* WMo$_{2}$Cr in P4/mmm, no. 123: LDA (remark: doubtful) density of states within about 0.2 eV of the Fermi energy 0.651 states/eV per atom, Fermi velocity averaged over the Fermi surface 4.023 10⁵ m/s
* Au$_{12}$Ge in Im$\bar{3}$, no. 204, (001) surface plane, 3.8 Å slab: r2SCAN surface energy 0.95 J m-2
* AlZrTaO$_{6}$ in P4$_{2}$nm, no. 102, (100) surface plane, 4.7 Å slab: r2SCAN theoretical E$_{g}$^dir 4.247 eV
* ZrPd3Ge2 in Pmc21, Na substituting for Zr, 1 in 4: r2SCAN density of states within about 0.4 eV of the Fermi energy 0.442 states/eV per atom
* β-CuCNS in P6$_{3}$mc, no. 186, Cd incorporated on the Cu sublattice, 1-in-8 replacement: PET-OMat-S (machine-learned potential) substitutional energy 0.29 eV
* BaLaGeSn in Amm2, no. 38: PBEsol V/N 31.4 Å^3/atom
* Zr4NbCN4 in R-3m, neutral Nb-on-Zr antisite (next to 6 N), 30-atom cell: r2SCAN mean radial shift ⟨Δr⟩ of the defect's first neighbours (negative if inward) 0.048 Å, maximum host-atom displacement 0.206 Å
* Hf$_{4}$ZrRh in P4/mmm, no. 123, (110) surface plane, 9.1 Å slab: r2SCAN density of states within about 0.2 eV of the Fermi energy 0.986 states/eV per atom
* ZrTiNb2N4 in P3m1, (11-20) surface, 7.5 Å film: r2SCAN+D3(BJ)-ATM surface energy 2.91 J m-2
* RhMnNi$_{2}$Se$_{8}$ in C2/m, no. 12: SOGGA11 (remark: not the ground state; doubtful: it includes the strain energy of another functional's geometry) formation energy -0.23 eV per atom
* NiBi$_{2}$O$_{6}$ in P4$_{2}$/mnm, no. 136, (001) surface plane, 9.8 Å slab: r2SCAN magnetic moment 0.00 μB per atom
* Mg$_{3}$AlB$_{8}$ in P6/mmm, no. 191, neutral Mg antisite on the Al site, 48-atom supercell, referenced to the pure elements: r2SCAN defect formation energy 0.03 eV
* SrCuMnTe$_{3}$ in P2$_{1}$/m, no. 11, (010) surface plane, 6.2 Å slab: r2SCAN magnetic moment 0.67 μB per atom
* NbW$_{3}$S$_{6}$Se$_{2}$ in Imm2, no. 44: vdW-DF3-opt2 (remark: doubtful) density of states within about 0.4 eV of the Fermi energy 0.278 states/eV per atom
* BaTlSb in P6$_{3}$mc, no. 186, (11$\bar{2}$0) surface plane, 9.7 Å slab: PBEsol+D3 conduction band minimum below the vacuum level 2.75 eV
* CoGa$_{2}$ in Cmcm, no. 63, (010) surface plane, 12.6 Å slab: LDA theoretical energy gap 0.00 eV
* WFe$_{4}$Zn in F$\bar{4}$3m, no. 216, neutral Zn vacancy, 24-atom supercell: AM05 density of states within about 0.4 eV of the Fermi energy 0.907 states/eV per atom, spin polarization P close to the Fermi level -4.16 %, net spin magnetization integrated over the cell 24.56 Bohr magnetons, maximum spin magnetic moment on a single atom 1.788 Bohr magnetons
* CrIr2Pd in R-3m: vdW-DF-C09 density of states within about 0.2 eV of the Fermi energy 0.857 states/eV per atom, Fermi velocity averaged over the Fermi surface 4.868 10⁵ m/s
* AuSbTe$_{2}$ in Cmmm, no. 65, I incorporated on the Te sublattice, 1-in-16 replacement: HSE06 substitutional energy 0.40 eV
* Ba$_{3}$Rh$_{2}$BiO$_{9}$ in P$\bar{3}$m1, no. 164, neutral Rh vacancy, 30-atom supercell: LDA (remark: doubtful: the moment doesn't fit the electron count, so bands are partly filled on this k-mesh) net spin magnetization integrated over the cell 6.502 Bohr magnetons, maximum spin magnetic moment on a single atom 1.274 Bohr magnetons
* Ag$_{2}$ClF$_{2}$ in Fddd, no. 70, (001) surface plane, 4.7 Å slab: optB88-vdW surface energy 0.43 J m-2
* Cu$_{2}$Al$_{3}$ in P$\bar{3}$m1, no. 164, Ni incorporated on the Al sublattice (11-fold site), 1-in-18 replacement: BEEF-vdW (remark: doubtful) substitutional energy -0.81 eV
* Ga2Al3P3Sb2 in Imm2, neutral Sb vacancy, 30-atom cell, from the pure elements: PBEsol (remark: doubtful: it relaxed to a cell whose proportions differ from the given one's by over 8%) defect formation energy 2.65 eV
* CrSCl in Pmmn, no. 59, sheet, 2-layer stack: r2SCAN+rVV10 ionization potential (IP) 6.80 eV
* PdNiCuIn$_{2}$ in P3m1, no. 156, (11$\bar{2}$0) surface plane, 6.4 Å slab: PBEsol surface energy 1.17 J m-2
* Hf$_{2}$GaN in P6$_{3}$/mmc, no. 194, (10$\bar{1}$0) surface plane, 8.3 Å slab: HSE06 density of states within about 0.2 eV of the Fermi energy 0.361 states/eV per atom
* double perovskite Ba$_{2}$YNbO$_{6}$, (110) surface plane, 5.9 Å slab: PBEsol conduction band minimum below the vacuum level 2.69 eV
* BaAuGe in P6$_{3}$/mmc, no. 194, Zn incorporated on the Au sublattice, 1-in-8 replacement: r2SCAN+SOC density of states within about 0.4 eV of the Fermi energy 0.670 states/eV per atom
* Zr$_{16}$Zn$_{15}$Cu in Fm$\bar{3}$m, no. 225: PBEsol density of states within about 0.4 eV of the Fermi energy 0.602 states/eV per atom
* rock salt CrN, Ta incorporated on the Cr sublattice, 1-in-16 replacement: LDA (remark: not the ground state; doubtful) net spin magnetization integrated over the cell 22.39 Bohr magnetons
* CdInGaSe$_{2}$Te$_{2}$ in C2, no. 5, neutral Ga antisite on the In site, 35-atom supercell, referenced to the pure elements: PET-MAD-S 1.6 (machine-learned potential) defect formation energy 0.11 eV
* ordered Cd$_{0.25}$Zn$_{0.75}$Se$_{0.125}$S$_{0.125}$Te$_{0.75}$ in Cm, no. 8: PBEsol+D3 theoretical energy gap 0.73 eV